DFT results

With r2SCAN, we obtain for Gd₃Ni (No. 62) a net magnetization of 5.9 μB per atom. With r2SCAN shifted to the HSE06 gap, we obtain for Na₂LiNpO₄ (No. 10) a refractive index in the long-wavelength limit of 1.88, an ε∞ of 3.53, an index of refraction n for 589 nm light of 1.94, an optical birefringence (λ → ∞) of 0.278, a birefringence Δn at 589 nm of 0.381 and an Abbe value of 15. Calculations on Y3Nb3Ru10B4 (Amm2) with r2SCAN yield an average volume per atom of 14 Å³ per atom. With r2SCAN, we obtain for LaNiAgSi₂ (No. 129) a N(EF) of 0.32 per eV per atom. With r2SCAN+rVV10, we obtain for LaPtTe (No. 12) an electron occupation of the 5d subshell per lanthanum atom of 2.0, a centroid of the occupied La 5d PDOS (EF = 0) of -3.30 eV, an electron occupation of the 4f subshell per lanthanum atom of 0.2, a centroid of the occupied La 4f PDOS (EF = 0) of -2.29 eV, an electron occupation of the 5d subshell per platinum atom of 9.0 and a centroid of the occupied Pt 5d PDOS (EF = 0) of -3.27 eV. With r2SCAN, we obtain for AgAu₄Zn₂ (No. 139) an Im ε_inter at ħω = 0.5 eV of 62, an Im ε_inter at ħω = 0.75 eV of 83, an Im ε_inter at ħω = 1 eV of 61, an Im ε_inter at ħω = 1.25 eV of 34, an Im ε_inter at ħω = 1.5 eV of 21 and an Im ε_inter at ħω = 2 eV of 9.2. With r2SCAN, we obtain for YMnCoGe₂ (No. 119) an Y-site Vzz of -1.61 ×10²¹ V/m², an EFG asymmetry parameter η at the Y site of 0.00, a Mn-site Vzz of -0.59 ×10²¹ V/m², an EFG asymmetry parameter η at the Mn site of 0.00, an absolute value of the nuclear quadrupole coupling constant of manganese of 4.72 MHz and a maximum manganese nuclear quadrupole resonance (NQR) frequency of 1.41 MHz. Calculations on MgTiPdPt (No. 216) with r2SCAN yield an electron occupation of the 3d subshell per titanium atom of 2.8, a centroid of the occupied Ti 3d PDOS (EF = 0) of -2.54 eV, an electron occupation of the 4d subshell per palladium atom of 9.4, a centroid of the occupied Pd 4d PDOS (EF = 0) of -3.68 eV, an electron occupation of the 5d subshell per platinum atom of 9.1 and a centroid of the occupied Pt 5d PDOS (EF = 0) of -3.99 eV. Calculations on Cs2YPuSe4 (P2/m) with r2SCAN+rVV10 yield a magnetic moment at the Pu site of 4.82 μB. Calculations on (H₃O)PF₆ (No. 2) with r2SCAN+rVV10 yield a m*_DOS (electrons) of 0.59 m₀, a conduction band effective density of states Nc at room temperature of 1.1e+19 per cm³, an energy separation between the two lowest conduction bands of 2.19 eV, an effective hole mass of 13 m₀, a m*_DOS,h of 12 m₀ and a 300 K effective density of valence-band states NV of 1.1e+21 per cm³. With r2SCAN+rVV10, we obtain for Y₂FeC (No. 71) (remark: metallic, and in good metals electrons carry most of the heat) a ratio of bulk to shear moduli (K/G) of 1.67, a longitudinal sound velocity of 5.09 km s⁻¹, a transverse sound velocity of 2.93 km s⁻¹, an average elastic wave velocity vm of 3.26 km s⁻¹, a Debye temp. of 351 K and a κL,min of 0.80 W/m·K. With r2SCAN, we obtain for TaIrSn (No. 216) a pressure derivative of the band gap of 0.0 meV/GPa, a calculated ∂Eg/∂(ln V) of 0.01 eV, a calculated volume deformation potential of the minimum direct band gap of -0.36 eV and a bulk modulus B of 198 GPa. Calculations on BaAl₂Te₄ (No. 97) with HSE06 yield a calculated smallest direct gap of 2.46 eV, a calculated energy gap including spin-orbit interaction of 2.00 eV and a calculated spin-orbit-corrected direct band-gap energy of 2.44 eV. Calculations on Tl₃Sc₃HfTe₈ (No. 166) with r2SCAN+rVV10 yield an energy above hull (E_hull) of 11 meV/atom, a cohesive energy of 4.14 eV atom⁻¹, a ρ_calc of 6.64 g cm⁻³ and a formation energy E_f calculated with spin–orbit coupling (SOC) of -1.016 eV atom⁻¹. Calculations on AuIn (No. 62) with r2SCAN yield a hyperbolic bandwidth of 0.00 eV and an avg. Im ε_inter for λ from 800 to 2500 nm of 58. With r2SCAN+rVV10, we obtain for TlHgAuTe₂ (No. 13) a wavelength of the dip in R(λ) of 580 nm and a dip reflectivity R_dip of 40 %.